DFT results

[DFT-LDA] BIn2LaRu2 [P4/mmm, No. 123]: calculated bandgap = 0.0 eV
[DFT (PBEsol)] AuNi4RuSi6 [Pmm2, No. 25]: lowest ω_opt(Γ) (< 0 if imaginary) = 63.29 cm-1
[TPSS] HfPtS3Te [P3m1, No. 156], under uniaxial strain of +3% in the [0001] direction (remark: doubtful): hole effective mass mh* harmonically averaged over directions = 2.316 m_0
[PBE0] Pb3Zn4Te7 [Cm]: calculated bandgap = 2.0 eV
[DFT (PBEsol)] Cu9Mn2Sb [P4/mmm, No. 123], at p = 3 GPa: net spin moment = 0.7 Bohr magnetons per atom
[DFT (PBEsol)] NaAuH2S2 [Pm]: me* = 0.23 m_0
[hybrid DFT (HSE06)] Al3PtTi2 [P6_3/mmc, No. 194]: calculated bandgap = 0.0 eV
[MACE-MPA-0 (machine-learned potential)] ordered Ga0.2Al0.8P0.4As0.6 [I-4m2, No. 119]: volume per atom = 22 Å3/atom
[SOGGA] AlV2 [I4/mmm, No. 139]: density of states within about 0.2 eV of the Fermi energy = 0.901 states/eV per atom, average Fermi velocity = 2.858 10⁵ m/s, Hill-averaged shear modulus GH = 100.3 GPa, Young's modulus (Voigt–Reuss–Hill average) = 249.7 GPa, C11 = 257.6 GPa, C12 = 142.7 GPa
[revTPSS] AuSbSn [P-43m, No. 215] (remark: doubtful): density of states within about 0.4 eV of the Fermi energy = 0.339 states/eV per atom
[PET-OMat-S (machine-learned potential)] CdIn4La4Li3Mg4 [P-43m, No. 215]: Hill-averaged shear modulus GH = 21.03 GPa, Young's modulus (Voigt–Reuss–Hill average) = 54.10 GPa, C11 = 64.57 GPa, C12 = 30.99 GPa, C44 = 24.45 GPa, Poisson's ratio νH in the Hill approximation = 0.286
[DFT (PBEsol)] Zr4Cd [C2/m]: formation energy from the elements = 0.0 eV per atom